| Compound | Symmetry | Theory | Result |
|---|---|---|---|
| Ti2Ni2Cu2InGa | P-4m2 | r2SCAN | electric field gradient (EFG) Vzz at nickel nuclei 0.99 ×10²¹ V/m²; η of the EFG at Ni 0.60; abs(CQ) for Ni 3.89 MHz; highest NQR transition frequency for Ni 2.06 MHz; electric field gradient (EFG) Vzz at copper nuclei 0.87 ×10²¹ V/m²; η of the EFG at Cu 0.74 |
| Ge₃MoF₉ | Cc, No. 9 | r2SCAN+U | Curie transition temperature 0.50 K; magnetic transition temperature (MFA) 0.71 K; Curie–Weiss θ 0.71 K; bandwidth of spin-wave excitations 0.24 meV; spin-wave stiffness 0.73 meV Å²; exchange stiffness coefficient 0.00 pJ/m |